DFT results

At the GGA-PBEsol level, Hf₂VN₃ (P2/m) (+2.4% biaxial strain in the (001) plane, other dimensions held) shows a density of states within about 0.4 eV of the Fermi level of 0.423 states/eV per atom, a spin polarisation near the Fermi level of 20.89 %, a largest spin moment on one atom of 1.455 μB, an energy relative to the unstrained cell of 21.51 meV/atom and a mean in-plane stress, positive in tension of 13.40 GPa.
At the LDA level, PbIrPAs (P3m1) (-2% biaxial strain in the (0001) plane) shows a density of states within about 0.2 eV of the Fermi level of 0.441 states/eV per atom and a mean Fermi velocity of 6.521 10⁵ m/s.
According to r²SCAN, FePdCo₂ (I4/mmm) (-2.4% biaxial strain in the (001) plane) has a net magnetic moment of 1.76 μB/atom.
According to GGA-PBEsol, B20 CoSi (P213) (+0.8% biaxial strain in the (111) plane) has a lowest optical phonon at the zone centre (negative if imaginary) of 196.4 cm⁻¹.
According to optB88-vdW, 1T-PdSe2 (P-3m1) (remark: doubtful: it includes the strain energy of another functional's geometry) has a formation energy of -0.27 eV/atom.
At the PBE+D3(BJ) level, Se (P3₁21) (-2.4% biaxial strain in the (0001) plane) shows an energy relative to the unstrained cell of 4.105 meV/atom and a mean in-plane stress, positive in tension of -0.903 GPa.
According to LDA, CdI2-type VCl2 (P-3m1) (remark: not the ground state) has a net magnetic moment of 1.00 μB/atom.
At the GGA-PBE level, InGaAsSb (Pm) (+1.5% shear strain between [100] and [010]) shows a computed band gap of 0.00 eV.